Formula & Space group & System & Method & Remark & Result \\
\hline
triclinic MgNa3HP2O8 & #2 & neutral vacancy on the phosphorus sublattice, 45-atom simulation cell & r2SCAN+D3(BJ) & - & net spin moment of the cell 1 μB; largest spin moment on one atom 0.841 μB \\
hexagonal Bi2Ge3O9 & #176 & substitutional titanium on the bismuth site, 1/4 substitution & DFT-LDA & - & net spin moment of the cell 1 μB; largest spin moment on one atom 0.687 μB \\
monoclinic BaI2O6 & #15 & substitutional nitrogen on the oxygen site (site 3 of 3), 1/24 substitution & r2SCAN+D4 & - & net spin moment of the cell 1 μB; largest spin moment on one atom 0.684 μB \\
InGaZnO4 & R3m & Rh substituting for Ga, 1 in 4 & WC & - & net spin moment of the cell 2 μB; largest spin moment on one atom 1.239 μB \\
delafossite CuYO2 & #166 & substitutional manganese on the copper site, 1/7 substitution & DFT (r2SCAN) & - & net spin moment of the cell 4 μB; largest spin moment on one atom 3.551 μB \\
ilmenite-type TiZnO3 & #148 & substitutional nickel on the zinc site, x_Ni = 25% & PBEsol+SOC & - & net spin moment of the cell 1.996 μB; largest spin moment on one atom 1.515 μB; largest orbital moment on one atom, in size 0.149 μB \\
monoclinic In4CdSb4Se & #8 & neutral antimony-on-indium antisite defect (site 4 of 4), 30-atom simulation cell & DFT (PBEsol) & doubtful & net spin moment of the cell 0.217 μB; largest spin moment on one atom 0.023 μB \\
γ-Si3N4 & #227 & substitutional magnesium on the silicon site (6-fold site), x_Mg = 16.7% & vdW-DF2 & doubtful: the moment doesn't fit the electron count, so bands are partly filled on this k-mesh & net spin moment of the cell 1.657 μB; largest spin moment on one atom 0.196 μB \\
Ga4N3P & Pm & C substituting for N (site 3 of 3), 1 in 12 & DFT (PBEsol) & doubtful & net spin moment of the cell 0.258 μB; largest spin moment on one atom 0.030 μB \\
Mg3CdZn2S6 & R3m & neutral Zn vacancy (site 1 of 2), 48-atom cell & DFT (r2SCAN) & - & net spin moment of the cell 1.97 μB; largest spin moment on one atom 0.422 μB \\
rhombohedral RuLi4H6 & #167 & neutral vacancy on the lithium sublattice (6-fold site), 44-atom simulation cell & LMBJ & - & net spin moment of the cell 1 μB; largest spin moment on one atom 0.419 μB \\
monoclinic Al2O3 & #6 & substitutional chlorine on the oxygen site (site 8 of 9), 1/18 substitution & DFT (PBEsol) & - & net spin moment of the cell 1 μB; largest spin moment on one atom 0.108 μB \\